{"formula": "cubic ScPb2TaO6", "sg": "Fm-3m", "xc": "MACE-MPA-0 (machine-learned potential)", "V/N [Å³/atom]": 13.9}